At the DFT (r2SCAN) level, A15 Mo3Ga (space group Pm-3n) shows a principal component of the electric field gradient at the molybdenum site of 8.13 ×10²¹ V/m², a (V_xx − V_yy)/V_zz at the Mo site of 0.00, a size of the Mo NMR quadrupolar coupling C_Q of 4.33 MHz, a highest pure quadrupole resonance frequency of molybdenum of 1.30 MHz and a principal component of the electric field gradient at the gallium site of 0.00 ×10²¹ V/m².
According to r2SCAN+rVV10, Ba2MgIn2Sb4 (space group C2/m) has a principal component of the electric field gradient at the barium site of -2.10 ×10²¹ V/m², a (V_xx − V_yy)/V_zz at the Ba site of 0.93, a size of the Ba NMR quadrupolar coupling C_Q of 12.0 MHz, a highest pure quadrupole resonance frequency of barium of 6.81 MHz, a principal component of the electric field gradient at the magnesium site of 0.55 ×10²¹ V/m² and a (V_xx − V_yy)/V_zz at the Mg site of 0.62.
According to DFT (r2SCAN), orthorhombic Ti₂CrSi₆ (space group C222, No. 21) has a principal component of the electric field gradient at the titanium site of -2.09 ×10²¹ V/m², a (V_xx − V_yy)/V_zz at the Ti site of 0.52, a size of the Ti NMR quadrupolar coupling C_Q of 12.5 MHz, a highest pure quadrupole resonance frequency of titanium of 2.60 MHz, a principal component of the electric field gradient at the chromium site of 2.06 ×10²¹ V/m² and a (V_xx − V_yy)/V_zz at the Cr site of 0.06.
According to DFT (r2SCAN), tetragonal BaPd₂InSb (space group P4/nmm, No. 129) has a principal component of the electric field gradient at the barium site of 2.31 ×10²¹ V/m², a (V_xx − V_yy)/V_zz at the Ba site of 0.00, a size of the Ba NMR quadrupolar coupling C_Q of 13.2 MHz, a highest pure quadrupole resonance frequency of barium of 6.59 MHz, a principal component of the electric field gradient at the indium site of 3.06 ×10²¹ V/m² and a (V_xx − V_yy)/V_zz at the In site of 0.00.
According to DFT (r2SCAN), cubic BaSr₃Pd (space group Pm3̄m, No. 221) has a principal component of the electric field gradient at the barium site of 0.00 ×10²¹ V/m², a principal component of the electric field gradient at the strontium site of -7.61 ×10²¹ V/m², a (V_xx − V_yy)/V_zz at the Sr site of 0.00, a size of the Sr NMR quadrupolar coupling C_Q of 56.1 MHz, a highest pure quadrupole resonance frequency of strontium of 9.35 MHz and a principal component of the electric field gradient at the palladium site of 0.00 ×10²¹ V/m².
According to DFT (r2SCAN), Mo2NiRh (space group Pmmn) has a principal component of the electric field gradient at the molybdenum site of -5.53 ×10²¹ V/m², a (V_xx − V_yy)/V_zz at the Mo site of 0.59, a size of the Mo NMR quadrupolar coupling C_Q of 2.94 MHz, a highest pure quadrupole resonance frequency of molybdenum of 0.833 MHz, a principal component of the electric field gradient at the nickel site of 0.91 ×10²¹ V/m² and a (V_xx − V_yy)/V_zz at the Ni site of 0.18.
At the DFT (r2SCAN) level, beta-BeCl₂ shows a principal component of the electric field gradient at the beryllium site of -0.04 ×10²¹ V/m², a (V_xx − V_yy)/V_zz at the Be site of 0.77, a size of the Be NMR quadrupolar coupling C_Q of 0.051 MHz and a highest pure quadrupole resonance frequency of beryllium of 0.028 MHz.
According to r2SCAN+rVV10, KAgBr6 (space group P-1) has a principal component of the electric field gradient at the potassium site of -1.68 ×10²¹ V/m², a (V_xx − V_yy)/V_zz at the K site of 0.34, a size of the K NMR quadrupolar coupling C_Q of 2.45 MHz, a highest pure quadrupole resonance frequency of potassium of 1.25 MHz, a principal component of the electric field gradient at the silver site of -15.2 ×10²¹ V/m² and a (V_xx − V_yy)/V_zz at the Ag site of 0.31.
According to DFT (r2SCAN), orthorhombic Cu₂Si (space group Cmmm, No. 65) has a principal component of the electric field gradient at the silicon site of 0.18 ×10²¹ V/m² and a (V_xx − V_yy)/V_zz at the Si site of 0.94.
At the DFT (r2SCAN) level, PdSnSe2 (space group Pmn21) shows a principal component of the electric field gradient at the tin site of 7.44 ×10²¹ V/m² and a (V_xx − V_yy)/V_zz at the Sn site of 0.18.
According to DFT (r2SCAN), tetragonal ZnIn₄ (space group I4/mmm, No. 139) has a principal component of the electric field gradient at the zinc site of -0.68 ×10²¹ V/m², a (V_xx − V_yy)/V_zz at the Zn site of 0.00, a size of the Zn NMR quadrupolar coupling C_Q of 2.00 MHz and a highest pure quadrupole resonance frequency of zinc of 0.599 MHz.
At the DFT (r2SCAN) level, Y3RuN (space group Cmcm) shows a principal component of the electric field gradient at the ruthenium site of -4.82 ×10²¹ V/m², a (V_xx − V_yy)/V_zz at the Ru site of 0.08, a size of the Ru NMR quadrupolar coupling C_Q of 53.7 MHz, a highest pure quadrupole resonance frequency of ruthenium of 16.1 MHz, a principal component of the electric field gradient at the nitrogen site of -1.04 ×10²¹ V/m² and a (V_xx − V_yy)/V_zz at the N site of 0.83.
According to DFT (r2SCAN), orthorhombic V₂Mn₃Ga₃ (space group Immm, No. 71) has a principal component of the electric field gradient at the vanadium site of 1.84 ×10²¹ V/m², a (V_xx − V_yy)/V_zz at the V site of 0.60, a size of the V NMR quadrupolar coupling C_Q of 2.31 MHz and a highest pure quadrupole resonance frequency of vanadium of 0.476 MHz.
At the DFT (r2SCAN) level, triclinic AuTc(PO₄)₂ (space group P1̄, No. 2) shows a principal component of the electric field gradient at the technetium site of 5.04 ×10²¹ V/m², a (V_xx − V_yy)/V_zz at the Tc site of 0.81, a size of the Tc NMR quadrupolar coupling C_Q of 15.7 MHz, a highest pure quadrupole resonance frequency of technetium of 2.47 MHz, a principal component of the electric field gradient at the phosphorus site of -2.23 ×10²¹ V/m² and a (V_xx − V_yy)/V_zz at the P site of 0.77.
At the DFT (r2SCAN) level, hexagonal HoAuSn (space group P6₃mc, No. 186) shows a principal component of the electric field gradient at the tin site of 9.47 ×10²¹ V/m² and a (V_xx − V_yy)/V_zz at the Sn site of 0.00.
According to r2SCAN+rVV10, monoclinic La₆PSe₃S₂ (space group C2/m, No. 12) has a principal component of the electric field gradient at the phosphorus site of 0.30 ×10²¹ V/m², a (V_xx − V_yy)/V_zz at the P site of 0.85, a principal component of the electric field gradient at the sulfur site of -0.26 ×10²¹ V/m², a (V_xx − V_yy)/V_zz at the S site of 0.77, a size of the S NMR quadrupolar coupling C_Q of 0.434 MHz and a highest pure quadrupole resonance frequency of sulfur of 0.237 MHz.
According to DFT (r2SCAN), CoRuTe4 (space group P21/c) has a principal component of the electric field gradient at the cobalt site of -3.23 ×10²¹ V/m², a (V_xx − V_yy)/V_zz at the Co site of 0.15, a size of the Co NMR quadrupolar coupling C_Q of 32.8 MHz, a highest pure quadrupole resonance frequency of cobalt of 7.02 MHz, a principal component of the electric field gradient at the ruthenium site of -4.82 ×10²¹ V/m² and a (V_xx − V_yy)/V_zz at the Ru site of 0.40.
At the DFT (r2SCAN) level, tetragonal EuMg₂Si₂ (space group I4/mmm, No. 139) shows a principal component of the electric field gradient at the europium site of 4.31 ×10²¹ V/m², a (V_xx − V_yy)/V_zz at the Eu site of 0.00, a size of the Eu NMR quadrupolar coupling C_Q of 94.1 MHz, a highest pure quadrupole resonance frequency of europium of 28.2 MHz, a principal component of the electric field gradient at the magnesium site of -0.56 ×10²¹ V/m² and a (V_xx − V_yy)/V_zz at the Mg site of 0.00.
According to DFT (r2SCAN), orthorhombic Fe₂SiP (space group Pmc2₁, No. 26) has a principal component of the electric field gradient at the silicon site of -3.44 ×10²¹ V/m², a (V_xx − V_yy)/V_zz at the Si site of 0.12, a principal component of the electric field gradient at the phosphorus site of -4.37 ×10²¹ V/m² and a (V_xx − V_yy)/V_zz at the P site of 0.13.
According to r2SCAN+U+rVV10, monoclinic K₃Na₃CrBr₈ (space group C2/m, No. 12) has a principal component of the electric field gradient at the chromium site of -7.47 ×10²¹ V/m², a (V_xx − V_yy)/V_zz at the Cr site of 0.04, a size of the Cr NMR quadrupolar coupling C_Q of 27.1 MHz and a highest pure quadrupole resonance frequency of chromium of 13.5 MHz.
According to DFT (r2SCAN), hexagonal SrIrAl₉ (space group P6₃/mmc, No. 194) has a principal component of the electric field gradient at the strontium site of -2.00 ×10²¹ V/m², a (V_xx − V_yy)/V_zz at the Sr site of 0.00, a size of the Sr NMR quadrupolar coupling C_Q of 14.7 MHz and a highest pure quadrupole resonance frequency of strontium of 2.45 MHz.
According to r2SCAN+rVV10, cubic Rb₂LiCmCl₆ (space group Fm3̄m, No. 225) has a principal component of the electric field gradient at the rubidium site of 0.00 ×10²¹ V/m², a principal component of the electric field gradient at the lithium site of 0.00 ×10²¹ V/m², an electric field gradient V_zz at Cm of 0.00 ×10²¹ V/m², a principal component of the electric field gradient at the chlorine site of 3.03 ×10²¹ V/m², a (V_xx − V_yy)/V_zz at the Cl site of 0.00 and a size of the Cl NMR quadrupolar coupling C_Q of 5.98 MHz.
According to DFT (r2SCAN), orthorhombic MgCoIn₄ (space group Pmma, No. 51) has a principal component of the electric field gradient at the magnesium site of -1.46 ×10²¹ V/m², a (V_xx − V_yy)/V_zz at the Mg site of 0.57, a size of the Mg NMR quadrupolar coupling C_Q of 7.04 MHz, a highest pure quadrupole resonance frequency of magnesium of 2.00 MHz, a principal component of the electric field gradient at the cobalt site of -0.58 ×10²¹ V/m² and a (V_xx − V_yy)/V_zz at the Co site of 0.45.
According to r2SCAN+rVV10, monoclinic CsZn₂Br₅ (space group P2₁/m, No. 11) has a principal component of the electric field gradient at the cesium site of 4.34 ×10²¹ V/m², a (V_xx − V_yy)/V_zz at the Cs site of 0.69, a size of the Cs NMR quadrupolar coupling C_Q of 0.360 MHz and a highest pure quadrupole resonance frequency of cesium of 0.073 MHz.
At the r2SCAN+U level, trigonal Sr₃MnSi₂O₈ (space group P3̄m1, No. 164) shows a principal component of the electric field gradient at the manganese site of -1.87 ×10²¹ V/m², a (V_xx − V_yy)/V_zz at the Mn site of 0.00, a size of the Mn NMR quadrupolar coupling C_Q of 14.9 MHz, a highest pure quadrupole resonance frequency of manganese of 4.48 MHz, a principal component of the electric field gradient at the silicon site of -2.84 ×10²¹ V/m² and a (V_xx − V_yy)/V_zz at the Si site of 0.00.
According to r2SCAN+rVV10, monoclinic RbCrP₂Se₃S₄ (space group C2, No. 5) has a principal component of the electric field gradient at the rubidium site of 2.45 ×10²¹ V/m², a (V_xx − V_yy)/V_zz at the Rb site of 0.50, a size of the Rb NMR quadrupolar coupling C_Q of 7.90 MHz, a highest pure quadrupole resonance frequency of rubidium of 4.11 MHz, a principal component of the electric field gradient at the chromium site of -0.175 ×10²¹ V/m² and a (V_xx − V_yy)/V_zz at the Cr site of 0.11.
At the DFT (r2SCAN) level, hexagonal Mg₂Ni₃Al (space group P6₃/mmc, No. 194) shows a principal component of the electric field gradient at the magnesium site of -0.35 ×10²¹ V/m², a (V_xx − V_yy)/V_zz at the Mg site of 0.00, a size of the Mg NMR quadrupolar coupling C_Q of 1.67 MHz, a highest pure quadrupole resonance frequency of magnesium of 0.502 MHz, a principal component of the electric field gradient at the nickel site of -4.41 ×10²¹ V/m² and a (V_xx − V_yy)/V_zz at the Ni site of 0.65.
At the DFT (r2SCAN) level, orthorhombic YSeF (space group Cmcm, No. 63) shows a principal component of the electric field gradient at the yttrium site of -2.72 ×10²¹ V/m², a (V_xx − V_yy)/V_zz at the Y site of 0.61, a principal component of the electric field gradient at the selenium site of -3.07 ×10²¹ V/m², a (V_xx − V_yy)/V_zz at the Se site of 0.68, a principal component of the electric field gradient at the fluorine site of -2.00 ×10²¹ V/m² and a (V_xx − V_yy)/V_zz at the F site of 0.08.
At the DFT (r2SCAN) level, CeCdSn2 (space group P4/mmm) shows a principal component of the electric field gradient at the cadmium site of 3.44 ×10²¹ V/m², a (V_xx − V_yy)/V_zz at the Cd site of 0.05, a principal component of the electric field gradient at the tin site of 21.6 ×10²¹ V/m² and a (V_xx − V_yy)/V_zz at the Sn site of 0.36.
According to DFT (r2SCAN), Y2PtSn (space group P21/m) has a principal component of the electric field gradient at the tin site of -5.61 ×10²¹ V/m² and a (V_xx − V_yy)/V_zz at the Sn site of 0.63.
According to DFT (r2SCAN), orthorhombic LaPtZn (space group Pnma, No. 62) has a principal component of the electric field gradient at the lanthanum site of -5.06 ×10²¹ V/m², a (V_xx − V_yy)/V_zz at the La site of 0.84, a size of the La NMR quadrupolar coupling C_Q of 25.2 MHz, a highest pure quadrupole resonance frequency of lanthanum of 4.99 MHz, a principal component of the electric field gradient at the zinc site of -2.12 ×10²¹ V/m² and a (V_xx − V_yy)/V_zz at the Zn site of 0.98.
At the DFT (r2SCAN) level, L12 Ni₃Ga shows a principal component of the electric field gradient at the nickel site of -1.82 ×10²¹ V/m², a (V_xx − V_yy)/V_zz at the Ni site of 0.00, a size of the Ni NMR quadrupolar coupling C_Q of 7.15 MHz, a highest pure quadrupole resonance frequency of nickel of 3.57 MHz and a principal component of the electric field gradient at the gallium site of 0.00 ×10²¹ V/m².